Within DFT-HSE06, calcium-site barium in orthorhombic Ca2SnO4 [Pbam] (1 out of 8) (remark: doubtful: it includes the strain energy of another functional's geometry) is found to have a substitution energy of 1.60 eV.
Within DFT-PBEsol, rhombohedral SrRhZnIn [R3m] is found to have a c13 of 37.75 GPa, a c33 of 64.47 GPa, a c44 of 19.74 GPa, a Voigt-Reuss-Hill Poisson ratio ν_VRH of 0.338, a polycrystalline longitudinal sound velocity of 3.590 km/s and a polycrystalline transverse sound velocity of 1.776 km/s.